At the r²SCAN+rVV10 level, MoCl5 adsorbed on a full inhibitor layer of iodoethane (bound by EtI → C2H5* + I*; 1.7 per nm²) on clean TiN (100) facet (supercell area of 1.78 nm²) (remark: not checked against measurements; its electronic state is in doubt; the inhibitors move aside, over an unknown barrier) shows a molecular E$_{ads}$, negative for exothermic adsorption of -5.46 eV.